DFT results

crystal	system	theory	result
rock-salt sodium bromide	+2% uniaxial deformation along [110], cell otherwise fixed	DFT-r2SCAN	CBM effective mass 0.33 m_0
epsilon1-copper germanide	(001)-plane biaxial strain: +0.75%	DFT (LDA)	D(E) averaged from about 0.2 eV below to about 0.2 eV above E_F 0.269 states/eV per atom